Q: What does HSE06 ΔSCF on r2SCAN+rVV10 geometries give for a surface Zn atom (bonded to 4 O; 2.6 Å below the adsorbate-free surface's top heavy atom) beside the adsorbed product of the step O-H* + O-ZrCl3* → (O)2ZrCl2* + HCl (earlier: ZrCl4 binds at O-H and loses Cl as HCl) on amorphous InGaZnO₄ surface with OH at an areal density of 6.9 nm⁻² (at a coverage of 0.86/nm²) (remark: its lab check passed, but had no case like this; one small patch, and a learned potential made the glass; the surface is metastable, as it has a lower form; its calibration, in a metal, may not carry over; the product may have lower forms)?
A: The BE(Zn 2p3/2) relative to E_vac of the surface prior to adsorption (single-line experimental calibration) is 1026.16 eV.

Task: estimate the DFT-r2SCAN result for an interstitial Cd atom in NbSi₂ (P6₂22) (remark: not checked against measurements; it pushes an atom of Si off its site).
Answer: dissolution energy of Cd, referenced to bulk Cd 5.30 eV

Task: estimate the r2SCAN+rVV10 result for the band of the bend of OH bonded to Si (mixed with the Si-O stretch of OH bonded to Si; motion of the slab's own bonds; the lower in wavenumber of 2 such; 5 modes per cell) at the reacting site before the step O-H* + HfCl4 → O-HfCl3* + HCl on a-SiO₂ with 4.1 surface OH sites per nm² (simulation cell of 1.5 nm²) (remark: one small patch, and a learned potential made the glass).
Answer: relative contribution of the named vibration to the band 53 %

Q: What does DFT-HSE06 give for O vacancy with added F near the amorphous ZrO₂/amorphous Al₂O₃ interface (z = 0.1 Å into amorphous Al₂O₃, with z = 0 at interface 1) (remark: one site in one model; not checked against measurements)?
A: The Eb(F) at constant q = +1 (vs. free F atom, Eb > 0 means bound) is 7.04 eV, the Eb(F) at constant q = 0 (vs. free F atom, Eb > 0 means bound) is 5.89 eV, the Eb(F) at constant q = -1 (vs. free F atom, Eb > 0 means bound) is 5.41 eV and the F binding energy with EF at the conduction band edge of a-ZrO₂ (free-atom reference, positive = bound) is 5.49 eV.

Q: What does ωB97X-D3(BJ) give for gaseous Fe(acac)3⁻ (quintet, anion of: tris(acetylacetonato)iron)?
A: The minimum center–ligand bond length r(Fe–O) is 2.106 angstrom, the longest Fe–O distance from the central atom to a ligand is 2.146 angstrom, the minimum O-Fe-O angle is 84 ° and the widest O–Fe–O angle is 179 °.

Task: estimate the r2SCAN+rVV10 result for the reaction C2H5* + H* → C2H6(g) (recombinative desorption) at two top atoms that face each other across a trough (In-C2H5 and Sb-H) on otherwise bare InSb(110) (surface supercell of 1.80 nm²).
Answer: Bader charge of the reacting In atom at the transition state 0.63 e, Bader charge of the reacting Sb atom at the transition state -0.34 e, Bader charge of the reacting H atom at the transition state -0.01 e and Bader charge of the reacting C atom at the transition state -0.35 e

Q: What does DFT-PBEsol give for the band of the scissor of NH2 bonded to Si (one mode per cell) at the reacting site after the step N-HfCl2(NH2)* + NH3 → N-HfCl(NH2)2* + HCl (earlier: HfCl4 binds at N-H and loses Cl as HCl, then NH3 replaces the grafted group's Cl with NH2, releasing HCl) on β-Si₃N₄(0001) with surface densities of 6.0 nm⁻² for NH₂ and 6.0 nm⁻² for NH (simulation cell of 1.5 nm²) (remark: not checked against measurements; the product may have lower forms)?
A: The IR band intensity per simulation cell (electric field along the surface normal) is 18 km/mol.

Task: estimate the TASK result for Zn on Hf's site near the interface of amorphous HfO2 on amorphous InGaZn4O7 (1.1 Å into the amorphous HfO2 from interface 2, at a site bonded to 6 O) (remark: one site in one model; a metastable level in HSE06; not converged with the cell's size; the same calculation in HSE06 missed its lab check).
Answer: (-1/-2) charge transition level above the a-InGaZn₄O₇ VBM 0.38 eV

Task: estimate the r2SCAN on HSE06 geometries result for C on O's site next to Zr on Hf's site in monoclinic HfO2 (P21/c) (charge +1, spin 1/2, on the O site with 3 Hf at a mean 2.08 Å, about C1 symmetry, nucleus: O with 2 Hf at 2.04 to 2.13 Å and 1 Zr at 2.10 Å, 2.74 Å from the atom with the most spin).
Answer: CQ(¹⁷O) 0.46 MHz and Voronoi spin population of the atom 0.032 electrons

Task: estimate the DFT-r2SCAN result for Mn-doped zinc-blende ZnO (16.7% of cations replaced) (cell and ions relaxed to zero stress, single Zn₄₀Mn₈O₄₈ SQS cell) (remark: not checked against measurements; a structure has almost no gap, so the k-mesh may be too coarse; an electronic state is unsure).
Answer: ΔE vs. wurtzite (B4) 17.0 meV per formula unit

Q: What does LDA on r2SCAN geometries give for glide on (0001) with slip vector 1/3[112̄0] in CoSn (P6/mmm) (glide plane in the 2.10 Å interlayer gap) (remark: not checked against measurements)?
A: The unstable stacking fault energy γ_usf with relaxation only normal to the slip plane is 1350 mJ/m².

Q: What does DFT-r2SCAN give for PdSi (Pnma) (MnP-type structure, axes b < a < c, in tension along [010], other stresses relaxed)?
A: The strain energy at 1% tensile strain is 0.4 meV per atom, the strain energy at 2.5% tensile strain is 2.6 meV per atom, the strain energy at 5% tensile strain is 10.7 meV per atom, the strain energy at 7.5% tensile strain is 24.4 meV per atom, the strain energy at 10% tensile strain is 42.8 meV per atom and the strain energy at 12.5% tensile strain is 65.9 meV per atom.